Computed values

compound & space group & method & result \\
\hline
PbSc2Te4 (lead scandium telluride) & Cmcm & r2SCAN+rVV10 & principal EFG component Vzz at the Pb site 40.0 ×10²¹ V/m²; (Vxx − Vyy)/Vzz at the Pb site 0.01; principal EFG component Vzz at the Sc site -1.58 ×10²¹ V/m²; (Vxx − Vyy)/Vzz at the Sc site 0.16; Sc quadrupolar coupling constant CQ (absolute value) 8.41 MHz; frequency of the uppermost Sc NQR line 1.80 MHz \\
C20H16Br2 & P-1 & r2SCAN+rVV10 & mean net atomic charge of C from Bader analysis -0.03 e; mean net atomic charge of H from Bader analysis 0.06 e; mean net atomic charge of Br from Bader analysis -0.20 e \\
PrCuAl intermetallic & P-62m & DFT (r2SCAN) & cell volume per atom 20.9 Å3/atom \\
Ni5CuGa4 & P4/mmm & DFT (r2SCAN) & number of 4p electrons per gallium atom in filled states 2.4; centroid of the occupied Ga 4p PDOS (EF = 0) -4.75 eV \\
SrSbS2F & P-1 & r2SCAN+rVV10 & inverse volume compressibility 30.0 GPa \\
Ca2Pd6Ge & P-3m1 & DFT (r2SCAN) & ratio of absorption cross-section to particle volume for a small sphere suspended in water at wavelengths of 400 to 700 nm 19 μm²/μm³; ratio of absorption cross-section to particle volume for a small sphere suspended in water at wavelengths of 700 to 1350 nm 6.6 μm²/μm³ \\
Sr3LaCo2O8 (strontium lanthanum cobalt oxide) & Cm & r2SCAN+U & VB1–VB2 splitting in the spin channel of the VBM 0.06 eV \\
LiYb(CN2)2 & Pbcn & DFT (r2SCAN) & cell volume per atom 12.6 Å3/atom \\
Ba3Sr3Ag2In intermetallic & P-62m & DFT (r2SCAN) & density of electronic states at εF 0.96 per eV per atom \\
BiCdFeO4 (bismuth cadmium iron oxide) & Cmcm & r2SCAN+U & magnitude of the Fe spin magnetic moment with spin-orbit coupling 3.71 μ_B; magnitude of the O spin magnetic moment with spin-orbit coupling 0.14 μ_B \\
NiBi3Te (nickel bismuth telluride) & P2_1/m & r2SCAN+rVV10 & mean net atomic charge of Ni from Bader analysis -0.33 e; mean net atomic charge of Bi from Bader analysis 0.28 e; mean net atomic charge of Te from Bader analysis -0.51 e \\
Mn2Ga5 intermetallic & P4/mbm & DFT (r2SCAN) & density of electronic states at εF 0.35 per eV per atom \\
CsNa2PuCl6 (cesium sodium plutonium chloride) & R3 & hybrid DFT (HSE06) & calculated bandgap energy 3.71 eV \\
Li2W2O7 (lithium tungsten oxide) & P-1 & DFT (r2SCAN) & effective hole mass 5° away from the [101] direction 3.8 m₀; mh* (30° from a*) 15 m₀; hole effective mass at 16° from the b axis 29 m₀ \\
CaMg3SiN4 & I41/a & DFT (r2SCAN) & Pugh ratio (K/G) 1.69; longitudinal sound velocity vL 8.76 km/s; transverse wave speed cT 5.04 km/s; mean acoustic wave velocity 5.59 km/s; characteristic Debye temperature Θ 726 K; glass limit of κ_lat 2.0 W/(m·K) \\
TiGaAl intermetallic & I4_1/amd & DFT (r2SCAN) & density of electronic states at εF 0.29 per eV per atom \\
TmB2C2 & P4/mbm & DFT (r2SCAN) & spectral reflectance R(λ) at 450 nm 21 %; spectral reflectance R(λ) at 550 nm 27 %; spectral reflectance R(λ) at 633 nm 47 %; spectral reflectance R(λ) at 650 nm 47 % \\
ZrMo5 intermetallic & C2/m & DFT (r2SCAN) & plasma frequency 6.40 eV; rms electron group velocity at EF 7.24 ×10⁵ m/s; λ × ρ0 9.36 ×10⁻¹⁶ Ω m²; ħω_p,min 5.58 eV; maximum plasma frequency 6.87 eV; ρ0λ along the best axis 8.32 ×10⁻¹⁶ Ω m² \\
Mg13Ag2 & P-1 & DFT (r2SCAN) & average Bader volume of Mg 17.4 Å3; average Bader volume of Ag 46.3 Å3 \\
BiMnIn2S6 (bismuth manganese indium sulfide) & P2_1/m & r2SCAN+rVV10 & ΔE_hull 84 meV per atom; cohesive energy 3.64 eV atom⁻¹; density 4.69 g/cc; spin-orbit-corrected formation energy per atom -0.630 eV atom⁻¹ \\
K2Li2SeS & P4mm & DFT (r2SCAN) & density-of-states mass of conduction electrons 0.34 m₀; effective density of states in the conduction band at 300 K 5e+18 per cm³; spacing of the two lowest CBs 0.89 eV; effective mass of holes 1.5 m₀; hole DOS mass mdh 4.4 m₀; valence-band effective DOS at 300 K 2.3e+20 per cm³ \\
Tl5AsSe4Br2 & Amm2 & r2SCAN+rVV10 & principal EFG component Vzz at the As site 2.13 ×10²¹ V/m²; (Vxx − Vyy)/Vzz at the As site 0.71; As quadrupolar coupling constant CQ (absolute value) 16.0 MHz; frequency of the uppermost As NQR line 8.64 MHz; principal EFG component Vzz at the Br site -7.36 ×10²¹ V/m²; (Vxx − Vyy)/Vzz at the Br site 0.11 \\
Zn3Ga4 intermetallic & R-3 & DFT (r2SCAN) & number of 3d electrons per zinc atom in filled states 10; centroid of the occupied Zn 3d PDOS (EF = 0) -7.80 eV; number of 4s electrons per gallium atom in filled states 1.4; centroid of the occupied Ga 4s PDOS (EF = 0) -5.76 eV; number of 4p electrons per gallium atom in filled states 2.4; centroid of the occupied Ga 4p PDOS (EF = 0) -4.22 eV \\
Mg2RhAu5 intermetallic & Pbam & DFT (r2SCAN) & mean imaginary dielectric constant ε₂ due to interband transitions at wavelengths of 800 to 2500 nm 54 \\
Fr3RuH7 (francium ruthenium hydride) & Fmm2 & DFT (r2SCAN) & formation enthalpy -0.27 eV atom⁻¹ \\
D023-ZrGa3 & I4/mmm & DFT (r2SCAN) & mean imaginary dielectric constant ε₂ due to interband transitions at wavelengths of 800 to 2500 nm 24 \\
Sn4SbSe7 & Cm & r2SCAN+rVV10 & Sn 5s projected DOS at the Fermi level (states/eV per Sn atom) 0.21; Sn 5p projected DOS at the Fermi level (states/eV per Sn atom) 0.049; Sb 5s projected DOS at the Fermi level (states/eV per Sb atom) 0.10; Sb 5p projected DOS at the Fermi level (states/eV per Sb atom) 0.17; Se 4p projected DOS at the Fermi level (states/eV per Se atom) 0.28 \\
ScNi2Ga & P63/mmc & DFT (r2SCAN) & ratio of absorption cross-section to particle volume for a small sphere suspended in water at wavelengths of 400 to 700 nm 20 μm²/μm³; ratio of absorption cross-section to particle volume for a small sphere suspended in water at wavelengths of 700 to 1350 nm 5.6 μm²/μm³ \\
V6PdGe (vanadium palladium germanide) & Pm-3 & DFT (r2SCAN) & average spin moment ms per V site including the moments it induces 1.15 μ_B \\
Sc4NCl5 & C2/m & DFT (r2SCAN) & ε2^inter(0.5 eV) 0.58; ε2^inter(0.75 eV) 6.3; ε2^inter(1 eV) 10; ε2^inter(1.25 eV) 6.4; ε2^inter(1.5 eV) 8.9; ε2^inter(2 eV) 8.8 \\
Sr2MgIr2 intermetallic & Immm & DFT (r2SCAN) & bulk modulus K 69 GPa \\
La2Ir3PtSn4 intermetallic & P-4m2 & DFT (r2SCAN) & mean net atomic charge of La from Bader analysis 1.65 e; mean net atomic charge of Ir from Bader analysis -1.41 e; mean net atomic charge of Pt from Bader analysis -1.02 e; mean net atomic charge of Sn from Bader analysis 0.48 e \\